Calculated properties

We ran LDA on Bi4O4TeS (Cmmm, no. 65) (remark: doubtful: the gap is so narrow that the bands may be inverted) and found that its electron effective mass is 0.16 m_e.
When Ti5Pt3 (P-4m2, no. 115) is calculated with EAM (force field), the volume is 16.8 Å³/atom.
When Na2Zn2GeSn (P-6m2, no. 187) is calculated with r2SCAN, the computed band gap is 0.00 eV.
When CsY2TlTe4 (P-6m2) is calculated with PBEsol, the computed band gap is 0.85 eV.
We ran r²SCAN+D3(BJ)-ATM on Na4LiInO4 (C2, no. 5) and found that its mean electronic relative permittivity is 3.247 and its long-wavelength refractive index (mean over directions) is 1.802.
When Ba3Mg2Cu2P4 (P-3m1, no. 164) is calculated with MACE-MPA-0 (machine-learned potential), the lowest optical phonon at the zone centre (negative if imaginary) is 52.23 cm⁻¹.
When Cs2H2S (C2/c, no. 15) is calculated with LDA, the computed band gap is 2.85 eV.
We ran r2SCAN on La4PAsSb2 (P2/m, no. 10) (-1% uniaxial strain along [001]) and found that its volume is 31.8 Å³/atom.
When SrAuSb (P-6m2) is calculated with SCAN, the density of states within about 0.2 eV of the Fermi level is 0.126 states/eV per atom.
We ran r2SCAN on V2CN (P-6m2, no. 187) and found that its density is 5.216 g/cm³, its mean distance to the nearest neighbour is 1.968 Å, its lattice constant a is 3.408 Å, its lattice constant c is 4.048 Å and its mean distance from the V site to its 4 nearest neighbours is 1.982 Å.
When In3NSb2 (I-4m2, no. 119) is calculated with LDA (remark: without LO-TO splitting), the highest zone-center phonon is 339 cm-1.
When TaNb2VN4 (Pmm2, no. 25) is calculated with PBEsol, the lowest optical phonon at the zone centre (negative if imaginary) is 196.7 cm⁻¹.
When HfTaNiSi3 (Amm2, no. 38) is calculated with SCAN (remark: doubtful: it includes the strain energy of another functional's geometry), the formation energy is -0.41 eV/atom.
We ran HSE06 on AgBiO2 (C2/m, no. 12) and found that its computed smallest direct gap is 3.347 eV.
We ran HSE06 on SrIrO6I (P312, no. 149) and found that its formation energy is -1.13 eV/atom.
We ran PBEsol on Na2AgAs (Cmcm, no. 63) (remark: without LO-TO splitting) and found that its highest zone-center phonon is 245 cm-1.
When Ti6Al2N (P-3m1, no. 164) is calculated with HSE06, the formation energy is -0.71 eV/atom.
We ran PET-MAD-S 1.6 (machine-learned potential) on Pd3AuZn4 (P4/mmm, no. 123) and found that its formation energy is -0.51 eV/atom.
We ran PET-OMat-S (machine-learned potential) on PdZnIn4 (P4/mmm) (remark: without LO-TO splitting) and found that its highest zone-center phonon is 153 cm-1.
We ran r2SCAN on BaSrCd4In2Ga2 (Amm2, no. 38) (remark: without LO-TO splitting) and found that its highest zone-center phonon is 185 cm-1.
When ScZrRuRh (F-43m) is calculated with HSE06 (remark: without LO-TO splitting), the highest zone-center phonon is 260 cm-1.
When Sr2Ca2Ru4SiGe3 (I4mm, no. 107) (+2.4% biaxial strain in the (001) plane) is calculated with r2SCAN, the lattice constant a is 6.277 Å, the lattice constant c is 13.53 Å, the density is 5.643 g/cm³, the mean distance to the nearest neighbour is 2.656 Å, the shortest distance from Ca to its first shell of neighbours is 2.987 Å and the longest distance from Ca to its first shell of neighbours is 3.558 Å.
We ran AM05 on RbLi2F3 (Immm, no. 71) (remark: doubtful: it relaxed to a cell whose proportions differ from the given one's by over 8%) and found that its lowest optical phonon at the zone centre (negative if imaginary) is 85.27 cm⁻¹.
We ran BEEF-vdW on VTeSe (P2/m, no. 10) (remark: doubtful: it relaxed to a cell whose proportions differ from the given one's by over 8%) and found that its density of states within about 0.4 eV of the Fermi level is 0.715 states/eV per atom, its spin polarisation near the Fermi level is 28.56 %, its largest spin moment on one atom is 1.276 μB and its energy of mixing from VTe2 and VSe2 in the P-3m1 structure is -2.174 meV/atom.
We ran PBEsol+D4 on AgBiF4 (P4/mmm, no. 123) and found that its formation energy is -1.91 eV/atom.
We ran PET-OMat-S (machine-learned potential) on Ti2CSi (Pmn21) and found that its volume is 12.3 Å³/atom.
We ran HISS on Pd3Zn (Pm-3m, no. 221) and found that its volume is 14.6 Å³/atom.
We ran PBEsol on In8Bi7P (F-43m) and found that its energy of mixing from InP and InBi in the F-43m structure is 32.32 meV/atom, its Poisson's ratio (Hill average) is 0.356, its longitudinal speed of sound in a polycrystal is 2.787 km/s, its transverse speed of sound in a polycrystal is 1.319 km/s and its elastic Debye temperature is 133.6 K.
We ran GFN1-xTB (tight binding) on Al3P2As (I-4m2, no. 119) (at 3 GPa) and found that its volume is 20.6 Å³/atom.
We ran MACE-MPA-0 (machine-learned potential) on VGaO2 (R-3m, no. 166) (remark: doubtful: it relaxed to a cell whose proportions differ from the given one's by over 8%) and found that its lowest optical phonon at the zone centre (negative if imaginary) is 41.83 cm⁻¹.
When Sb4Se4TeS (P2/m, no. 10) (-1.5% biaxial strain in the (001) plane) is calculated with r²SCAN+D3(BJ) (remark: without LO-TO splitting), the highest zone-center phonon is 216 cm-1.
We ran HISS on Sc2Ti3Ir (R-3m, no. 166) and found that its computed band gap is 0.00 eV.